tetragonal AlGaSb2 (#115) | derived from G0W0@HSE06 | widening of HSE06's gap by G0W0: 0.27 eV
tetragonal strontium tungstate | derived from G0W0@HSE06 | widening of HSE06's gap by G0W0: 1.33 eV
Ba3PbCl8 (Pm) | derived from G0W0@HSE06 | widening of HSE06's gap by G0W0: 1.49 eV
Y(NO3)3 (P21/c) | derived from G0W0@HSE06 | widening of HSE06's gap by G0W0: 2.53 eV
MgGeP2 (I-42d) | derived from G0W0@HSE06 | widening of HSE06's gap by G0W0: 0.41 eV
orthorhombic WDyB4 (#55) | derived from G0W0@HSE06 (remark: 4f levels left out) | widening of HSE06's gap by G0W0: 0.05 eV
chalcopyrite LiInSe2 (I-42d) | derived from G0W0@HSE06 | widening of HSE06's gap by G0W0: 0.72 eV
monoclinic Rb2W2O7 (rubidium ditungstate) (#14) | derived from G0W0@HSE06 | widening of HSE06's gap by G0W0: 0.89 eV
hexagonal AlSr3N3 (#176) | derived from G0W0@HSE06 | widening of HSE06's gap by G0W0: 0.42 eV
chalcopyrite CuGaTe2 (I-42d) | derived from G0W0@HSE06 | widening of HSE06's gap by G0W0: 0.16 eV
hexagonal Sc2O2S (scandium oxysulfide) (#194) | derived from G0W0@HSE06 | widening of HSE06's gap by G0W0: 0.94 eV
tetragonal SnGa2CaN4 (#121) | derived from G0W0@HSE06 | widening of HSE06's gap by G0W0: 0.40 eV
zinc blende ZnS (#216) | derived from G0W0@HSE06 | widening of HSE06's gap by G0W0: 0.61 eV
monoclinic HgRb4S3 (#9) | derived from G0W0@HSE06 | widening of HSE06's gap by G0W0: 1.05 eV
AlTa3O9 (C2/c) | derived from G0W0@HSE06 | widening of HSE06's gap by G0W0: 1.15 eV
orthorhombic SnGa4O7 (#31) | derived from G0W0@HSE06 | widening of HSE06's gap by G0W0: 1.40 eV